Cl substituting for Se (site 1 of 3) in W2SSe3 (P3m1) (1 in 12) was studied in vdW-DF-cx, where its theoretical widest gap near the Fermi level equals 0.629 eV and its theoretical gap between filled and empty levels equals 0.000 eV.
A neutral interstitial O atom in GaAlN2 (P3m1) (48-atom cell) was studied in PBE, where its theoretical widest gap near the Fermi level equals 2.690 eV and its theoretical gap between filled and empty levels equals 2.690 eV.